Calculated properties

aqueous [HfF4(H2O)2] complex, geometry: octahedral, multiplicity: 1 by ωB97M-V/SMD//B3LYP-D4 with no outer waters -> lowest Hf–F bond order (Wiberg) 0.66, largest Wiberg index of any bond between hafnium and fluorine 0.71, hafnium–water Wiberg bond order (WBO) 0.34